Computed values

We ran r²SCAN+rVV10 on hexagonal RbTiCl3 (space group P-6m2) and found that its volume is 24.8 Å³ per atom.